compound & space group & case & theory & theoretical band gap [eV] \\
\hline
tetragonal RePd2Co & No. 139 & lattice parameters set to MnPd2Co values & DFT-LDA & 0.00 \\